Computed values

According to PET-MAD-S 1.6 (machine-learned potential), Na9PSb2 [Immm] has a formation energy of -0.51 eV/atom.

According to r²SCAN, zirconium(IV) oxide [P42/nmc] (remark: doubtful: it includes the strain energy of another functional's geometry) has a formation energy of -3.77 eV/atom. In experiments on ZrO2 (α, P21/c), the formation enthalpy is -1094 kJ/mol (298 K).

According to optB88-vdW, a (0 1 0) slab of AuLa2Pt [Amm2] (7.9 Å thin film) has a density of states within about 0.2 eV of the Fermi level of 0.762 states/eV per atom.

According to PBE+rVV10L, the (001) surface of ZrGeO4 [I41/a] (5.3 Å film) has an electron affinity of 3.80 eV.

According to PBE+D3, Mg2CdHg2S5 [I-4m2] has a volume of 24.6 Å³/atom.

According to r²SCAN+D3(BJ), AsGa5N2P2 [Cm] has a density of states within about 0.4 eV of the Fermi level of 0.017 states/eV per atom.

At the PBE+U level, a (0 1 0) slab of titanium(IV) oxide [Pnma] (7.5 Å thin film) shows an electron affinity of 4.09 eV. Experiment gives TiO2 (phase not stated) an electron affinity of 3.9 eV.

At the LDA level, Ge2O8SiSn [P-1] (remark: doubtful: it includes the strain energy of another functional's geometry) shows an energy of mixing from SnSi3O8 and SnGe3O8 in the C2/m structure of 10.34 meV/atom.